Calculated properties

formula; space group; case; functional; remark; result
Cl loss from SiH3Cl* to give SiH3* and Cl* on the Si-terminated (112) facet of tetragonal-phase MoSi2 already carrying 12.1 O adatoms per nm²; -; 1.24 nm² cell; r2SCAN+rVV10//rev-vdW-DF2; "the same calculation in rev-vdW-DF2 missed its lab check on clean surfaces' barriers; the layer has a lower arrangement that the search missed; the surface itself rearranges; may include a further rebuilding of the surface; it binds differently on the clean surface"; energy of the transition state less that on the clean surface, both relative to the gas 0.70 eV
polar o-phase of Hf0.5Zr0.5O2 (Pca2_1) with Si substituting 6.25% of the cations and 1.56% of the O sites left vacant without charge compensation; -; stress-free, one quasi-random Hf15Zr15Si2O63 cell, single domain, axis 1 the long one and 3 along the polarization as counted from fluorite; LDA; not checked against measurements; piezoelectric constant d33,f of a clamped film (along c) -4.25 pm/V
a-SiO2 with a surface OH coverage of 4.1 per nm²; -; "reaction O-H* + RuCpEt(CO)2 → O-RuEt(CO)2* + CpH (RuCpEt(CO)2 = dicarbonyl(cyclopentadienyl)(ethyl)ruthenium) at a full inhibitor layer of (dimethylamino)trimethylsilane (bound by SiMe3(NMe2) + H* → SiC3H9* + C2H7N; 2.8 per nm²), less one molecule per cell,, 1.45 nm² cell"; r2SCAN+rVV10; "one patch of a glass that a learned potential made; the slab has a lower form"; "reacting H-C distance at the transition state 1.33 Å; reacting Ru-O distance at the transition state 2.16 Å; reacting O-H distance at the transition state 1.30 Å; reacting Ru-C distance at the transition state (shortest of 5) 2.47 Å; reacting Ru-C distance at the transition state (longest of 5) 3.20 Å"
amorphous InGaZnO4 with a low mass density of 4.75 g cm⁻³; -; "O atom (bonded to 2 In and 1 Zn; 3.91 Å from the defect) at an O vacancy (charge 0; the missing O was bonded to 2 In and 1 Ga; nearest metals Ga at 1.4 Å, In at 1.7 Å, In at 2.3 Å, Ga at 3.3 Å and Zn at 3.8 Å)"; r2SCAN; "not checked against measurements; a learned potential made the glass; with the core hole its sign may differ"; "initial-state O 1s binding-energy shift (relative to its element's mean in the defect-free film) -0.03 eV; initial-state O 1s binding-energy shift (relative to the same atom without the defect) 0.09 eV"
ordered Ga0.125Al0.875N; Cm, #8; In-on-Ga substitution, an ordered alloy, with the pure elements as reservoirs; r2SCAN with HSE06 band edges; not checked against measurements; "formation energy with Fermi level in mid gap 1.75 eV; most stable charge with Fermi level in mid gap 0.00 e"
argutite (germania); -; complex of the Ge vacancy and an As-on-Ge substitution, charge -3, atom: As with 6 O at 1.71 to 1.95 Å, part of the defect; r2SCAN; -; Bader charge of As (ground state) 2.78 e
gas-phase reaction Sb(OEt)3 → Sb(OEt)2 + OEt; -; -; a collision-limit estimate on ωB97M(2)//PBE0-D3(BJ); not checked against measurements; "log10 of an upper bound on the high-pressure rate constant in s⁻¹ (200 °C) -16.3; log10 of an upper bound on the high-pressure rate constant in s⁻¹ (300 °C) -9.9; log10 of an upper bound on the high-pressure rate constant in s⁻¹ (400 °C) -5.5"
bare W(110) surface; -; "C atom (in C6H15O3Si; bonded to 2 H, O and C; C-O 1.43 Å, C-C 1.51 Å) of reacted Si(OEt)4 (split into C6H15O3Si (on W) and C2H5O (on W)), coverage 0.88 per nm²"; PBEsol ΔSCF on r2SCAN+rVV10 geometries; "not checked against measurements; other products may be lower; the hole is probably overscreened in this small cell"; core-level C 1s binding-energy shift (relative to C bonded to 2 H, O and C in gaseous Si(OEt)4, after adding the adsorbate-free surface's work function) -0.62 eV
perovskite BaZrO3; -; (001) film at +1% biaxial strain, space group Fmmm; r2SCAN+rVV10; "not checked against measurements; its symmetry isn't settled"; "effective coordination number of Zr 6; largest displacement of Zr from its ideal site 0.00 Å; largest displacement of O from its ideal site 0.10 Å"
Si0.5Ge0.5(100)-(2×1) with one H per dimer atom, after substituting I for 0.8 H per nm²; -; removal of one surface atom as GeI(g), 1.23 nm² cell; RPBE//r2SCAN+rVV10; "not checked against measurements; an upper bound; one random arrangement of the alloy"; removal energy (at the easiest site found, with any ligands taken from the surface) 4.02 eV
copper (Cu); Fm-3m, #225; Ti-P pair (Ti on Cu's site and P on Cu's site), 108-site supercell, 3.57 Å apart, on lattice sites 3.57 Å apart, sharing 4 host neighbours; r2SCAN; -; "change in the relaxation volume on pairing 0.2 Å³; largest displacement of a host atom 0.05 Å; Bader charge of Ti 1.38 e; shortest Ti-Cu distance 2.56 Å; displacement of Ti off the lattice site 0.02 Å; Bader charge of P -0.56 e"
Ru interstitial in a-HfAl2O5; -; charge +3, mean over cells' lowest sites; r2SCAN; a learned potential made the glass; "Bader charge of Ru 1.40 e; net spin moment 2 μB"